compound  symmetry  system  functional  result  observed
TlLi2AsS4  I-42m  (100) biaxial strain, ε = +0.5%  DD-r²SCANH  calculated smallest direct gap 2.920 eV; median energy of the optical transitions 7.152 eV  -
Ca2AuO2I  R-3m  -  PBEsol  static dielectric constant 9.9  -
Ru6In5Sn  Cmmm  +1% biaxial strain in the (001) plane  MACE-MPA-0 (machine-learned potential)  volume 17.1 Å³/atom  -
calcium titanium trioxide  I4/m  -  r²SCAN  density 3.192 g/cm³; mean distance to the nearest neighbour 1.913 Å; lattice constant a 12.68 Å; lattice constant c 3.521 Å; mean distance from the Ca site to its 5 nearest neighbours 2.323 Å  CaTiO3 (orthorhombic perovskite, Pnma): density = 4.03 g/cm³
Au8WNb  P4/m  -  MACE-MPA-0 (machine-learned potential)  shear modulus (Hill average) 37.70 GPa; Young's modulus (Hill average) 105.0 GPa; elastic constant C11 205.9 GPa; elastic constant C12 136.0 GPa; elastic constant C13 144.7 GPa; elastic constant C33 196.2 GPa  -
In5GaAl2N2P6  Cm  +2% uniaxial strain along [001]  r²SCAN  longest distance from In to its first shell of neighbours 2.569 Å; mean transverse strain -0.516 %  -
TaCo  Pmma  -  r²SCAN  density of states within about 0.4 eV of the Fermi level 0.949 states/eV per atom  -
ordered Cs0.5K0.5AlPb  P4mm  lattice fixed to that of CsKIn2Pb2  r²SCAN  mean distance to the nearest neighbour 3.234 Å; mean distance from the Al site to its 4 nearest neighbours 2.978 Å  -
monoclinic TaBiBa2O6  -  uniaxially strained by -0.75% along [001]  G0W0+BSE  reflectance at 589 nm 16.77 %; refractive index at 589 nm 2.387  -
Ag3Co  Pm-3m  -  AM05  density of states within about 0.2 eV of the Fermi level 1.576 states/eV per atom; shear modulus (Hill average) 39.16 GPa; Young's modulus (Hill average) 106.7 GPa; elastic constant C11 153.6 GPa; elastic constant C12 116.5 GPa; elastic constant C44 64.25 GPa  -
IrPbBaGe2  I4mm  -  SevenNet-l3i5 (machine-learned potential)  volume 24.5 Å³/atom  -
Li2HgSnS2Te2  C2  +1.8% shear strain between [010] and [001]  HSE06  calculated smallest direct gap 1.889 eV; energy relative to the unstrained cell 0.584 meV/atom; shear stress 0.373 GPa  -